DFT-HSE06 run on WMoSiGe3 (space group Cm) finished: N(E) within ~0.2 eV of EF = 0.076 states/eV per atom
MS-PBEl run on TiIrCuAl6 (space group P4mm) finished: N(E) within ~0.2 eV of EF = 0.399 states/eV per atom
DFT-r2SCAN run on TaIrPtNi (space group I-4m2) finished: N(E) within ~0.2 eV of EF = 0.672 states/eV per atom, avg. Fermi velocity vF = 3.589 10⁵ m/s, ħω_p (directional average) = 4.727 eV, ħω_p,ab = 4.265 eV, intraband plasma frequency ωp (E ∥ c) = 5.536 eV, ⟨ρλ⟩ (orientational average) = 10.97 10⁻¹⁶ Ω m²
DFT (LDA) run on Ag2GaAl2 (space group P-3m1) finished: N(E) within ~0.2 eV of EF = 0.343 states/eV per atom
r2SCAN+SOC run on Ir2Cu2Ni (space group C2/m) finished: N(E) within ~0.2 eV of EF = 0.845 states/eV per atom, largest local magnetic moment (spin contribution) = 0.454 μ_B, magnitude of the largest atomic orbital magnetic moment = 0.043 μ_B
DFT-r2SCAN run on BaLaHf2O6 (space group P4/mmm) finished: N(E) within ~0.2 eV of EF = 0.427 states/eV per atom
AM05+U run on ScAu5 (space group F-43m), on the lattice of YAu5 finished: N(E) within ~0.2 eV of EF = 0.588 states/eV per atom
DFT-PBEsol run on Sc2GaP (space group Cmcm) finished: N(E) within ~0.2 eV of EF = 0.463 states/eV per atom
DFT-HSE06 run on NbCo3Al2 (space group P4/mmm), at a pressure of 10 GPa finished: N(E) within ~0.2 eV of EF = 0.300 states/eV per atom
DFT-HSE06 run on Sc2GaAl (space group Pmma) finished: N(E) within ~0.2 eV of EF = 0.342 states/eV per atom
N12 run on Ti3Cu (space group Pm-3n), fixed Ti3Au cell finished: N(E) within ~0.2 eV of EF = 1.470 states/eV per atom
DFT-PBEsol run on NbCuSn (space group P63/mmc) finished: N(E) within ~0.2 eV of EF = 0.904 states/eV per atom, shear modulus (VRH average) = 47.39 GPa, Young's modulus E in the Hill approximation = 129.0 GPa, Poisson's ratio νH in the Hill approximation = 0.361, isotropic aggregate VP = 4.874 km s⁻¹, polycrystalline transverse sound velocity = 2.273 km s⁻¹